Computed values

orthorhombic AsTaF8 (space group Cmmm) (pressure: 1 GPa) was studied in PET-OMat-S+D3(BJ) (machine-learned potential), where its average volume per atom equals 14.2 Å3/atom.

As measured, ScN (Fm-3m) has a Debye temperature of 721 K. Within PBE, rock-salt scandium(III) nitride (space group Fm-3m) is found to have a longitudinal wave speed cL in a polycrystal of 9.788 km s⁻¹, a polycrystalline transverse sound velocity of 6.062 km s⁻¹ and an elastic-constant Debye temperature TD of 882.2 K.

Within HSE06@PBE, Ca2SeTe (space group R-3m) (-3% biaxial strain in the (10-10) plane) is found to have a calculated electronic band gap of 2.30 eV.

monoclinic Al4N3F3 (space group C2) was studied in SevenNet-0 (machine-learned potential), where its average volume per atom equals 9.8 Å3/atom.

monoclinic ZrTa7C8 (space group P2/m) was studied in PBEsol, where its density of states N(E) averaged over approximately EF ± 0.4 eV equals 0.311 states/eV per atom.

monoclinic MgZn6O7 (space group C2/m) (+2.4% strain along the [010] axis, no transverse cell relaxation) was studied in PBEsol, where its energy relative to the unstrained structure equals 4.572 meV/atom and its uniaxial stress (tension positive) equals 6.534 GPa.

Within PBE, L12 NbCo3 (space group Pm-3m) is found to have an elastic stiffness constant C44 of 161.2 GPa, a ν (Hill average) of 0.267, a longitudinal wave speed cL in a polycrystal of 6.614 km s⁻¹, a polycrystalline transverse sound velocity of 3.727 km s⁻¹ and an elastic-constant Debye temperature TD of 539.8 K.

VFeP2S6 (space group C2) (at 3 GPa) was studied in rVV10, where its maximum spin magnetic moment on a single atom equals 2.875 μB.

monoclinic W2Mo2S7Se (space group Pm) (under biaxial strain of -1% in the (001) plane) was studied in LDA (remark: doubtful), where its effective mass of electrons equals 0.58 m₀.

trigonal Ta3Nb3C2N4 (space group P-3m1) was studied in MACE-MPA-0 (machine-learned potential) (remark: without LO-TO splitting), where its highest Γ-point phonon frequency equals 557 cm-1.

Within r²SCAN, Sn6SSe3Te2 (space group C2/m) (+2.4% biaxial strain in the (001) plane) is found to have a lattice parameter a of 19.31 angstrom, a b lattice parameter of 4.422 angstrom, a lattice parameter c of 8.513 angstrom, a calculated density of 5.853 g/cm³, an avg. NN distance rNN of 2.994 angstrom and a distance from tellurium to the closest atom in its first coordination shell of 3.086 angstrom.

Within LDA (VWN), tetragonal TiMoN (space group I4_1md) is found to have a calculated electronic band gap of 0.00 eV.